Computed values

* CaRuNiO6 (No. 149): DFT-r2SCAN E_f -1.47 eV atom⁻¹
* ScZrTi2Bi2 (No. 107): DFT-r2SCAN E_f -0.43 eV atom⁻¹
* cubic inverse perovskite Ca3GeO: SOGGA E_f -1.59 eV atom⁻¹
* TaZr2CN2 (Imm2): DFT-r2SCAN E_f -1.45 eV atom⁻¹